Computed values

PET-OMat-S (machine-learned potential) run on tetragonal hafnium dioxide, neutral hafnium vacancy (V_Hf), supercell size: 24 atoms, chemical potential limit: Hf-rich finished: formation energy = 16.27 eV
r²SCAN run on Ba2ZrSnO6 [P4/mmm], neutral H interstitial, 30-atom cell, from the pure elements finished: formation energy = 2.97 eV
PBE run on ordered Si0.5Ge0.25Sn0.25 [#156], neutral tin vacancy (V_Sn), 36-atom cell, chemical potentials of the pure elements finished: formation energy = 1.35 eV
PBEsol run on ordered Sn0.25Ge0.75 [#186], neutral antisite germanium on the tin sublattice (Ge_Sn), supercell size: 32 atoms, chemical potential limit: Sn-rich finished: formation energy = -0.15 eV
PBE run on BiSn [#44], neutral tin vacancy (V_Sn), (100) biaxial strain ε = +2.4%, 32-atom cell, Sn-rich limit (remark: doubtful: it includes the strain energy of another functional's geometry) finished: formation energy = 0.34 eV
MACE-MPA-0 (machine-learned potential) run on ordered Ge0.5Si0.5O2 [#7], neutral hydrogen interstitial (H_i), 24-atom cell, chemical potentials of the pure elements finished: formation energy = 0.75 eV
SevenNet-0 (machine-learned potential) run on In4GaAlN6 [P3m1], neutral N vacancy (site 4 of 6), 36-atom cell, from the pure elements finished: formation energy = 1.82 eV
MACE-MPA-0 (machine-learned potential) run on BiGa2O6Y [#146], neutral oxygen self-interstitial (O_i), 30-atom cell, chemical potentials of the pure elements finished: formation energy = 1.03 eV
r²SCAN run on AsIn3NSb [#156], neutral nitrogen self-interstitial (N_i), 24-atom cell, chemical potentials of the pure elements (remark: doubtful: it includes the strain energy of another functional's geometry) finished: formation energy = 0.77 eV
PBE+D3(BJ) run on CuPt-ordered In0.5Al0.5P, neutral phosphorus vacancy (V_P) (next to 3 Al and 1 In), 28-atom cell, chemical potentials of the pure elements (remark: doubtful: it includes the strain energy of another functional's geometry) finished: formation energy = 3.86 eV
r²SCAN run on CuAgBr2 [P-4m2], neutral Br vacancy, 32-atom cell, from the pure elements finished: formation energy = 2.19 eV
r²SCAN run on rhodochrosite (manganous carbonate) [#167], neutral manganese vacancy (V_Mn), 40-atom cell, chemical potentials of the pure elements (remark: doubtful) finished: formation energy = 4.25 eV